Relaxed structures from a DFT study of the ligand transfer F* + SOCl2 → Cl* + SOFCl, which hands Cl to a top Si atom (originally bonded to 3 N and 1 F) on β-Si3N4(0001) with 6.0 F and 6.0 NH per nm²

They can include metastable forms and reference structures, such as a clean host or a free molecule. Learned potentials proposed many of the starting structures, and made any amorphous part.

A slab (Cl2F9H27N60OSSi45), relaxed in r2SCAN+rVV10 with the first 60 atoms held:
145
Lattice="13.1581 0 0 -6.5791 11.3953 0 0 0 25" pbc="T T F"
H 10.907 0.976 6
H 6.859 1.361 6
H 1.971 1.461 6
H 4.328 4.775 6
H 0.28 5.159 6
H 8.55 5.26 6
H -2.251 8.573 6
H 6.859 8.958 6
H 1.971 9.058 6
H 4.546 1.866 6.36
H -0.657 2.727 6.36
H 9.269 3.005 6.359
H -2.033 5.664 6.36
H 5.922 6.525 6.36
H 2.689 6.803 6.359
H 4.546 9.463 6.36
H -0.657 10.323 6.36
H -3.89 10.602 6.359
N 8.772 0 7.197
Si 10.487 0.212 7.197
Si 7.731 1.379 7.197
Si 1.52 2.207 7.197
N -0.203 2.392 7.197
N 4.609 2.426 7.197
N 8.752 2.779 7.197
N 2.193 3.798 7.197
Si 3.908 4.011 7.197
Si 1.152 5.177 7.197
Si 8.099 6.006 7.197
N -1.97 6.225 7.197
N 6.376 6.191 7.197
N 2.173 6.577 7.197
N -4.386 7.597 7.197
Si -2.672 7.809 7.197
Si 7.731 8.975 7.197
Si 1.52 9.804 7.197
N -0.203 9.989 7.197
N 4.609 10.023 7.197
N -4.406 10.375 7.197
N 4.386 0 8.649
N 10.985 1.02 8.649
N 1.97 1.372 8.649
N 6.783 1.406 8.649
Si 5.059 1.591 8.649
Si -1.152 2.42 8.649
Si 9.251 3.586 8.649
N -2.193 3.799 8.649
N 4.406 4.818 8.649
N 0.203 5.205 8.649
N 8.549 5.171 8.649
Si -1.52 5.389 8.649
Si 5.427 6.218 8.649
Si 2.672 7.384 8.649
N 4.386 7.597 8.649
N -2.173 8.617 8.649
N 1.97 8.969 8.649
N 6.782 9.003 8.649
Si 5.059 9.188 8.649
Si -1.152 10.017 8.649
Si -3.908 11.183 8.649
N 8.771 -0.001 10.105
Si 10.487 0.201 10.092
Si 7.738 1.386 10.093
Si 1.51 2.21 10.092
N -0.218 2.388 10.102
N 4.623 2.417 10.102
N 8.755 2.794 10.103
N 2.194 3.798 10.105
Si 3.911 4 10.093
Si 1.161 5.184 10.092
Si 8.088 6.011 10.092
N -1.959 6.214 10.102
N 6.36 6.186 10.105
N 2.178 6.592 10.105
N -4.386 7.598 10.105
Si -2.669 7.8 10.093
Si 7.739 8.984 10.093
Si 1.508 9.807 10.093
N -0.219 9.984 10.103
N 4.62 10.011 10.105
N -4.403 10.391 10.103
N 10.949 1.027 11.535
N 1.989 1.396 11.538
N 6.794 1.378 11.54
N 4.374 4.822 11.54
N 0.215 5.17 11.535
N 8.572 5.198 11.535
N -2.203 8.621 11.539
N 1.988 8.995 11.54
N 6.796 8.976 11.54
Si 5.076 1.588 11.568
Si -1.166 2.406 11.565
Si 9.245 3.605 11.565
Si -1.501 5.384 11.565
Si 5.416 6.203 11.572
Si 2.664 7.402 11.571
Si 5.078 9.186 11.572
Si -1.163 10.004 11.57
Si -3.913 11.199 11.57
N 4.386 0 11.659
N -2.193 3.798 11.662
N 4.386 7.597 11.675
N -0.149 2.361 12.94
N 4.604 2.489 12.945
N 8.698 2.747 12.941
N 6.438 6.152 12.946
N -1.971 6.287 12.941
N 2.109 6.541 12.946
N -0.148 9.964 12.948
N 4.61 10.097 12.946
N -4.453 10.338 12.947
Si 10.463 0.23 12.98
Si 7.732 1.359 12.982
Si 1.536 2.218 12.98
Si 3.885 4.02 12.983
Si 1.148 5.148 12.981
Si 8.126 6.018 12.98
Si -2.689 7.818 12.982
Si 7.735 8.953 12.984
Si 1.537 9.819 12.982
N 8.771 0.002 13.136
N 2.192 3.796 13.136
N -4.384 7.597 13.135
H 4.563 1.928 13.788
H -0.617 2.593 13.807
H 9.136 3.035 13.807
H -1.941 5.764 13.807
H 5.974 6.4 13.811
H 2.554 6.822 13.81
H 4.631 9.571 13.811
H -0.618 10.269 13.794
H -3.947 10.586 13.792
F 10.925 1.07 14.256
F 2.002 1.401 14.265
F 6.798 1.361 14.274
F 4.343 4.866 14.257
F 0.191 5.128 14.257
F 8.622 5.197 14.256
F -2.221 8.628 14.271
F 6.776 8.929 14.259
F 2.038 9 14.257
O -2.18 11.375 15.041
S 4.315 0.299 16.448
Cl 4.122 2.367 16.595
Cl -4.166 11.14 17.082

A slab (Cl2F9H27N60OSSi45), relaxed in r2SCAN+rVV10 with the first 60 atoms held:
145
Lattice="13.1581 0 0 -6.5791 11.3953 0 0 0 25" pbc="T T F"
H 10.907 0.976 6
H 6.859 1.361 6
H 1.971 1.461 6
H 4.328 4.775 6
H 0.28 5.159 6
H 8.55 5.26 6
H -2.251 8.573 6
H 6.859 8.958 6
H 1.971 9.058 6
H 4.546 1.866 6.36
H -0.657 2.727 6.36
H 9.269 3.005 6.359
H -2.033 5.664 6.36
H 5.922 6.525 6.36
H 2.689 6.803 6.359
H 4.546 9.463 6.36
H -0.657 10.323 6.36
H -3.89 10.602 6.359
N 8.772 0 7.197
Si 10.487 0.212 7.197
Si 7.731 1.379 7.197
Si 1.52 2.207 7.197
N -0.203 2.392 7.197
N 4.609 2.426 7.197
N 8.752 2.779 7.197
N 2.193 3.798 7.197
Si 3.908 4.011 7.197
Si 1.152 5.177 7.197
Si 8.099 6.006 7.197
N -1.97 6.225 7.197
N 6.376 6.191 7.197
N 2.173 6.577 7.197
N -4.386 7.597 7.197
Si -2.672 7.809 7.197
Si 7.731 8.975 7.197
Si 1.52 9.804 7.197
N -0.203 9.989 7.197
N 4.609 10.023 7.197
N -4.406 10.375 7.197
N 4.386 0 8.649
N 10.985 1.02 8.649
N 1.97 1.372 8.649
N 6.783 1.406 8.649
Si 5.059 1.591 8.649
Si -1.152 2.42 8.649
Si 9.251 3.586 8.649
N -2.193 3.799 8.649
N 4.406 4.818 8.649
N 0.203 5.205 8.649
N 8.549 5.171 8.649
Si -1.52 5.389 8.649
Si 5.427 6.218 8.649
Si 2.672 7.384 8.649
N 4.386 7.597 8.649
N -2.173 8.617 8.649
N 1.97 8.969 8.649
N 6.782 9.003 8.649
Si 5.059 9.188 8.649
Si -1.152 10.017 8.649
Si -3.908 11.183 8.649
N 8.773 0.001 10.102
Si 10.489 0.202 10.092
Si 7.739 1.385 10.092
Si 1.51 2.211 10.092
N -0.218 2.388 10.104
N 4.621 2.416 10.104
N 8.754 2.795 10.104
N 2.194 3.799 10.105
Si 3.91 4.001 10.092
Si 1.16 5.184 10.091
Si 8.089 6.009 10.092
N -1.96 6.213 10.104
N 6.36 6.185 10.104
N 2.178 6.592 10.104
N -4.387 7.597 10.103
Si -2.67 7.799 10.092
Si 7.738 8.982 10.092
Si 1.511 9.808 10.092
N -0.218 9.985 10.103
N 4.621 10.013 10.104
N -4.403 10.391 10.104
N 10.95 1.028 11.536
N 1.996 1.4 11.537
N 6.792 1.369 11.535
N 4.372 4.827 11.537
N 0.211 5.165 11.534
N 8.572 5.197 11.537
N -2.208 8.624 11.536
N 1.997 8.997 11.534
N 6.793 8.969 11.536
Si 5.077 1.585 11.567
Si -1.163 2.406 11.57
Si 9.242 3.602 11.571
Si -1.505 5.386 11.57
Si 5.417 6.207 11.571
Si 2.666 7.402 11.571
Si 5.076 9.187 11.571
Si -1.161 10.001 11.57
Si -3.914 11.198 11.57
N 10.963 3.798 11.673
N 4.387 7.598 11.67
N -2.193 11.393 11.67
N -0.14 2.354 12.945
N 4.609 2.494 12.941
N 8.683 2.745 12.945
N 6.436 6.153 12.948
N -1.965 6.298 12.946
N 2.107 6.546 12.942
N -0.14 9.948 12.944
N 4.612 10.097 12.946
N -4.472 10.343 12.946
Si 10.464 0.23 12.981
Si 7.725 1.349 12.981
Si 1.546 2.219 12.98
Si 3.889 4.023 12.976
Si 1.15 5.154 12.973
Si 8.124 6.017 12.982
Si -2.693 7.826 12.981
Si 7.727 8.948 12.981
Si 1.547 9.814 12.981
N 8.772 0.001 13.132
N 2.195 3.802 13.137
N -4.386 7.597 13.133
H 4.654 1.977 13.81
H -0.61 2.577 13.813
H 9.115 3.035 13.814
H -1.947 5.773 13.812
H 5.974 6.415 13.81
H 2.488 6.856 13.829
H 4.627 9.57 13.81
H -0.608 10.17 13.814
H -4.031 10.626 13.812
F 10.924 1.075 14.252
F 6.764 1.328 14.253
F 2.043 1.405 14.259
F 4.361 4.838 14.266
F 0.2 5.124 14.26
F 8.626 5.197 14.254
F -2.234 8.671 14.253
F 6.768 8.924 14.254
F 2.047 8.996 14.251
O 2.502 6.442 16.01
S 2.385 5.093 16.504
Cl 3.976 4.777 17.821
Cl 0.831 5.085 17.901

A slab (Cl2F9H27N60OSSi45), relaxed in r2SCAN+rVV10 with the first 60 atoms held:
145
Lattice="13.1581 0 0 -6.5791 11.3953 0 0 0 25" pbc="T T F"
H 10.907 0.976 6
H 6.859 1.361 6
H 1.971 1.461 6
H 4.328 4.775 6
H 0.28 5.159 6
H 8.55 5.26 6
H -2.251 8.573 6
H 6.859 8.958 6
H 1.971 9.058 6
H 4.546 1.866 6.36
H -0.657 2.727 6.36
H 9.269 3.005 6.359
H -2.033 5.664 6.36
H 5.922 6.525 6.36
H 2.689 6.803 6.359
H 4.546 9.463 6.36
H -0.657 10.323 6.36
H -3.89 10.602 6.359
N 8.772 0 7.197
Si 10.487 0.212 7.197
Si 7.731 1.379 7.197
Si 1.52 2.207 7.197
N -0.203 2.392 7.197
N 4.609 2.426 7.197
N 8.752 2.779 7.197
N 2.193 3.798 7.197
Si 3.908 4.011 7.197
Si 1.152 5.177 7.197
Si 8.099 6.006 7.197
N -1.97 6.225 7.197
N 6.376 6.191 7.197
N 2.173 6.577 7.197
N -4.386 7.597 7.197
Si -2.672 7.809 7.197
Si 7.731 8.975 7.197
Si 1.52 9.804 7.197
N -0.203 9.989 7.197
N 4.609 10.023 7.197
N -4.406 10.375 7.197
N 4.386 0 8.649
N 10.985 1.02 8.649
N 1.97 1.372 8.649
N 6.783 1.406 8.649
Si 5.059 1.591 8.649
Si -1.152 2.42 8.649
Si 9.251 3.586 8.649
N -2.193 3.799 8.649
N 4.406 4.818 8.649
N 0.203 5.205 8.649
N 8.549 5.171 8.649
Si -1.52 5.389 8.649
Si 5.427 6.218 8.649
Si 2.672 7.384 8.649
N 4.386 7.597 8.649
N -2.173 8.617 8.649
N 1.97 8.969 8.649
N 6.782 9.003 8.649
Si 5.059 9.188 8.649
Si -1.152 10.017 8.649
Si -3.908 11.183 8.649
N 8.772 0 10.104
Si 10.488 0.203 10.092
Si 7.738 1.386 10.093
Si 1.509 2.211 10.09
N -0.218 2.388 10.104
N 4.622 2.416 10.105
N 8.756 2.793 10.104
N 2.193 3.799 10.107
Si 3.91 4 10.092
Si 1.16 5.184 10.091
Si 8.089 6.009 10.092
N -1.957 6.215 10.104
N 6.361 6.185 10.104
N 2.176 6.592 10.103
N -4.385 7.596 10.103
Si -2.669 7.799 10.092
Si 7.739 8.982 10.092
Si 1.51 9.808 10.092
N -0.218 9.984 10.104
N 4.62 10.013 10.104
N -4.402 10.39 10.103
N 10.95 1.029 11.536
N 1.997 1.399 11.531
N 6.793 1.373 11.537
N 4.368 4.827 11.536
N 0.214 5.168 11.536
N 8.574 5.196 11.535
N -2.207 8.625 11.536
N 1.995 8.995 11.535
N 6.793 8.967 11.535
Si 5.077 1.59 11.575
Si -1.162 2.406 11.571
Si 9.244 3.601 11.571
Si -1.504 5.387 11.571
Si 5.417 6.205 11.57
Si 2.666 7.402 11.568
Si 5.077 9.187 11.57
Si -1.161 10.004 11.572
Si -3.913 11.198 11.57
N 4.387 0.001 11.674
N -2.193 3.798 11.673
N 4.387 7.597 11.672
N -0.139 2.354 12.944
N 4.613 2.503 12.95
N 8.688 2.743 12.945
N 6.439 6.15 12.944
N -1.967 6.298 12.945
N 2.111 6.541 12.941
N -0.139 9.95 12.946
N 4.614 10.098 12.945
N -4.47 10.337 12.942
Si 10.466 0.231 12.982
Si 7.727 1.35 12.983
Si 1.546 2.21 12.976
Si 3.887 4.03 12.981
Si 1.147 5.151 12.978
Si 8.127 6.015 12.981
Si -2.693 7.828 12.981
Si 7.727 8.945 12.98
Si 1.548 9.815 12.981
N 8.774 0 13.133
N -4.385 7.595 13.132
N 2.191 3.796 13.153
H 4.625 1.985 13.821
H -0.598 2.585 13.818
H 9.125 3.03 13.813
H -1.95 5.773 13.81
H 5.976 6.398 13.81
H 2.542 6.835 13.809
H 4.648 9.578 13.813
H -0.604 10.194 13.812
H -4.038 10.628 13.811
F 2.057 1.372 14.228
F 4.338 4.893 14.247
F 10.927 1.073 14.254
F 6.767 1.326 14.254
F 0.194 5.145 14.257
F 8.627 5.196 14.253
F -2.233 8.669 14.254
F 6.766 8.921 14.251
F 2.049 8.992 14.252
O 3.375 2.919 16.353
S 2.324 3.896 16.446
Cl 0.501 2.86 16.646
Cl 2.395 4.702 18.376
